Calculated properties

Q: What does r²SCAN + SOC give for monoclinic TlNbOBr$_{4}$ in C2, monoclinic?
A: The undoped thermopower at 600 K with ∇T along the direction of best electrical conduction is 143 μV K⁻¹, the undoped thermopower at 900 K with ∇T along the direction of best electrical conduction is 148 μV K⁻¹, the intrinsic thermopower along the second most conductive direction at 600 K is -209 μV K⁻¹, the intrinsic thermopower along the second most conductive direction at 900 K is -134 μV K⁻¹, the intrinsic thermopower along the third most conductive direction at 600 K is 1133 μV K⁻¹ and the intrinsic thermopower along the third most conductive direction at 900 K is 755 μV K⁻¹.

Task: estimate the r²SCAN + SOC result for electrons in the conduction band of lacroixite (NaAl(PO$_{4}$)F).
Answer: S at carrier concentration 1e+18 cm⁻³ and T = 900 K -542 μV K⁻¹, S at carrier concentration 1e+19 cm⁻³ and T = 900 K -346 μV K⁻¹ and S at carrier concentration 1e+20 cm⁻³ and T = 900 K -162 μV K⁻¹

Q: What does r²SCAN give for tetragonal HfZr$_{2}$Ni$_{4}$Bi$_{2}$Sb$_{2}$ in I-42m, tetragonal (calculated at 300 K)?
A: The frequency ω at which the normalized cumulative κ$_{L}$ of 100 nm grains reaches 50% is 58 1/cm and the frequency ω at which the normalized cumulative κ$_{L}$ of 100 nm grains reaches 90% is 141 1/cm.

Q: What does r²SCAN + SOC give for electrons in NaBe4SbO7 in P63mc?
A: The S at carrier concentration 1e+18 cm⁻³ and T = 900 K is -642 μV K⁻¹, the S at carrier concentration 1e+19 cm⁻³ and T = 900 K is -445 μV K⁻¹, the S at carrier concentration 1e+20 cm⁻³ and T = 900 K is -255 μV K⁻¹ and the S at carrier concentration 1e+21 cm⁻³ and T = 900 K is -92 μV K⁻¹.

Task: estimate the HSE06 + SOC result for rhombohedral tungsten ditelluride in R3m, rhombohedral.
Answer: intrinsic σ/τ along the a axis at 600 K 0.0012 ×10¹⁸ per Ω m s, intrinsic σ/τ along the a axis at 900 K 0.049 ×10¹⁸ per Ω m s, undoped conductivity σ along lattice vector c divided by scattering time τ at 600 K 0.00034 ×10¹⁸ per Ω m s and undoped conductivity σ along lattice vector c divided by scattering time τ at 900 K 0.013 ×10¹⁸ per Ω m s

Q: What does r²SCAN give for monoclinic SrSc$_{2}$F$_{8}$ in C2/m, monoclinic (calculated at 300 K)?
A: The 50% quantile of the κ$_{L}$-weighted phonon frequency distribution is 89 1/cm and the 90% quantile of the κ$_{L}$-weighted phonon frequency distribution is 300 1/cm.

Q: What does PBEsol + SOC give for hexagonal Sc$_{3}$Mg$_{3}$PdPt$_{2}$ in P-62m, hexagonal?
A: The unscreened plasma frequency is 2.8 eV, the Fermi velocity v$_{F}$ (rms) is 0.24 ×10⁶ m/s, the spin-summed density of states at the Fermi energy is 0.97 per eV per atom, the EPC constant λ is 0.76, the transport EPC parameter is 0.87 and the phonon energy at which the cumulative transport electron-phonon coupling reaches half its total is 8.6 meV.

Task: estimate the r²SCAN result for tetragonal LaSnOS$_{2}$ in P4/nmm, tetragonal (remark: has imaginary modes; without LO-TO splitting).
Answer: highest Γ-point phonon frequency 501 1/cm

Task: estimate the r²SCAN result for orthorhombic ordered Ba$_{0.5}$Ca$_{0.5}$Ga$_{2}$O$_{4}$ in Imm2, orthorhombic (calculated at 600 K).
Answer: lattice heat conductivity 1.6 W/(m K), phonon thermal conductivity of the isotopically pure crystal 1.6 W/(m K), lattice contribution to the thermal conductivity with 100 nm grains 1.4 W/(m K), phonon thermal diffusivity 0.58 mm²/s, constant-volume heat capacity 2.75 MJ/(m³ K) and anharmonic phonon line width in % of frequency (heat-capacity-weighted average) 5.7

Task: estimate the r²SCAN result for hexagonal ScNi$_{6}$P$_{4}$ in P-6m2, hexagonal.
Answer: plasma energy ħω_p along a 3.0 eV and ħω_p,c 3.8 eV

Task: estimate the r²SCAN result for trigonal actinium oxide in P-3m1, trigonal (calculated at 300 K).
Answer: median mean free path of heat carriers 14 nm, median heat-carrier speed 2.3 km/s and median lifetime of heat-carrying phonons 6.7 ps

Q: What does r²SCAN give for orthorhombic Sn(AsO$_{4}$)F in Pnma, orthorhombic?
A: The conduction-band Fröhlich electron–phonon coupling constant is 1.87, the polaron binding energy E$_{pol}$ (electron) is 113 meV, the electron polaron effective mass is 0.54 mₑ, the Fröhlich α (holes) is 5.26, the E$_{bind}$ of the hole polaron is 334 meV and the mean energy of the longitudinal polar phonons is 59 meV.

Q: What does r²SCAN+U give for monoclinic Ba$_{2}$YFeO$_{5}$ in P2$_{1}$/c, monoclinic?
A: The mean atomic volume is 16.7 Å^3/atom.

Task: estimate the r²SCAN+rVV10 and r²SCAN result for rhombohedral CdAlSbSe in R3m, rhombohedral (remark: signs depend on the cell's orientation).
Answer: piezoelectric coefficient e15 0.04 C/m2, piezoelectric coefficient e22 0.03 C/m2, piezoelectric coefficient e31 -0.08 C/m2 and piezoelectric coefficient e33 -0.25 C/m2

Q: What does r²SCAN give for orthorhombic ScNiSi in Pnma, orthorhombic?
A: The room-temperature resistivity is 37.0 μΩ-cm.

Q: What does HSE06 + SOC give for electrons in KNaO in P4/nmm?
A: The S at carrier concentration 1e+18 cm⁻³ and T = 900 K is -513 μV K⁻¹, the S at carrier concentration 1e+19 cm⁻³ and T = 900 K is -317 μV K⁻¹ and the S at carrier concentration 1e+20 cm⁻³ and T = 900 K is -139 μV K⁻¹.